Computed values

crystal & symmetry & method & result \\
\hline
tetragonal Cd$_{5}$SSe$_{4}$ & I-4 & PET-OMAD-S (machine-learned potential) & shear modulus (Hill average) 14.47 GPa; Young's modulus (Hill average) 39.79 GPa; elastic constant C11 68.81 GPa; elastic constant C12 42.74 GPa; elastic constant C13 47.57 GPa; elastic constant C33 63.56 GPa \\
Sc5PdNi4 & P4/mmm & SevenNet-0 (machine-learned potential) & shear modulus (Hill average) 19.00 GPa; Young's modulus (Hill average) 53.80 GPa; elastic constant C11 126.2 GPa; elastic constant C12 90.76 GPa; elastic constant C13 99.72 GPa; elastic constant C33 130.0 GPa \\
cubic Ru$_{5}$Pt$_{3}$Al$_{8}$ & Pm-3m & PET-OMat-S (machine-learned potential) & shear modulus (Hill average) 115.9 GPa; Young's modulus (Hill average) 290.5 GPa; elastic constant C11 358.3 GPa; elastic constant C12 115.6 GPa; elastic constant C44 112.4 GPa; highest zone-centre vibration of the computed cell 405.7 cm⁻¹ \\
monoclinic Mg$_{2}$ZnAl$_{3}$Sb$_{3}$Te$_{3}$ & Cm & PET-OMat-S+D3(BJ) (machine-learned potential) & shear modulus (Hill average) 20.89 GPa; Young's modulus (Hill average) 54.58 GPa; highest zone-centre vibration of the computed cell 309.1 cm⁻¹; energy of mixing from ZnAlSbTe and MgAlSbTe in the R3m structure 1.749 meV/atom; Poisson's ratio (Hill average) 0.306; longitudinal speed of sound in a polycrystal 4.160 km/s \\
rhombohedral LiYS$_{2}$ & R-3m & hybrid DFT (HSE06) & shear modulus (Hill average) 29.99 GPa; Young's modulus (Hill average) 75.15 GPa; Poisson's ratio (Hill average) 0.253; longitudinal speed of sound in a polycrystal 5.258 km/s; transverse speed of sound in a polycrystal 3.024 km/s; elastic Debye temperature 366.8 K \\
orthorhombic Co$_{3}$NiCu$_{4}$ & Fmm2 & EAM (force field) & shear modulus (Hill average) 62.42 GPa; Young's modulus (Hill average) 163.0 GPa; highest zone-centre vibration of the computed cell 299.7 cm⁻¹; energy of mixing from NiCu and CoCu in the Pmma structure 0.413 meV/atom; Poisson's ratio (Hill average) 0.306; longitudinal speed of sound in a polycrystal 5.019 km/s \\
Mg2Cd3SSe4 & R3m & PET-MAD-S 1.6 (machine-learned potential) & shear modulus (Hill average) 16.80 GPa; Young's modulus (Hill average) 45.35 GPa; elastic constant C11 77.17 GPa; elastic constant C12 38.64 GPa; elastic constant C13 34.35 GPa; elastic constant C33 83.88 GPa \\
hexagonal CaYPt$_{4}$In$_{2}$ & P-6m2 & PET-OMat-S (machine-learned potential) & shear modulus (Hill average) 32.75 GPa; Young's modulus (Hill average) 88.09 GPa; elastic constant C11 157.3 GPa; elastic constant C12 98.16 GPa; elastic constant C13 59.05 GPa; elastic constant C33 124.2 GPa \\
monoclinic Zn$_{4}$STe$_{2}$Se & Pm & Stillinger-Weber (force field) & shear modulus (Hill average) 32.36 GPa; Young's modulus (Hill average) 85.60 GPa; highest zone-centre vibration of the computed cell 413.2 cm⁻¹; energy of mixing from Zn4STe3 and Zn4SSe3 in the R3m structure 9.219 meV/atom; Poisson's ratio (Hill average) 0.323; longitudinal speed of sound in a polycrystal 4.856 km/s \\
In2Ga4Te3S3 & Cm & MACE-MPA-0+D3(BJ) (machine-learned potential) & shear modulus (Hill average) 14.85 GPa; Young's modulus (Hill average) 37.63 GPa; Poisson's ratio (Hill average) 0.267 \\
chalcopyrite BeSiP$_{2}$ & - & DFT (r2SCAN) & shear modulus (Hill average) 76.40 GPa; Young's modulus (Hill average) 182.6 GPa; elastic constant C11 175.3 GPa; elastic constant C12 59.52 GPa; elastic constant C13 61.96 GPa; elastic constant C33 179.9 GPa \\
TiTaGe & P-62m & MACE-MPA-0 (machine-learned potential) & shear modulus (Hill average) 97.21 GPa; Young's modulus (Hill average) 250.1 GPa; elastic constant C11 314.8 GPa; elastic constant C12 140.2 GPa; elastic constant C13 144.2 GPa; elastic constant C33 274.4 GPa \\
trigonal SnBiSe & P3m1 & rVV10 & shear modulus (Hill average) 17.80 GPa; Young's modulus (Hill average) 45.42 GPa; elastic constant C11 73.54 GPa; elastic constant C12 23.60 GPa; elastic constant C13 23.20 GPa; elastic constant C33 36.01 GPa \\
monoclinic Pb$_{7}$Se$_{6}$Te & C2/m & DFT (PBEsol) & shear modulus (Hill average) 29.22 GPa; Young's modulus (Hill average) 73.84 GPa; Poisson's ratio (Hill average) 0.263; longitudinal speed of sound in a polycrystal 3.300 km/s; transverse speed of sound in a polycrystal 1.871 km/s \\
tetragonal CdZn$_{4}$SSe$_{4}$ & I-4m2 & PET-MAD-S 1.6 (machine-learned potential) & shear modulus (Hill average) 26.30 GPa; Young's modulus (Hill average) 68.91 GPa; elastic constant C11 102.2 GPa; elastic constant C12 28.14 GPa; elastic constant C13 49.71 GPa; elastic constant C33 85.11 GPa \\
trigonal HfSi$_{2}$C$_{3}$ & P3m1 & SevenNet-0 (machine-learned potential) & shear modulus (Hill average) 61.14 GPa; Young's modulus (Hill average) 166.2 GPa; elastic constant C11 328.0 GPa; elastic constant C12 137.3 GPa; elastic constant C13 120.2 GPa; elastic constant C33 361.3 GPa \\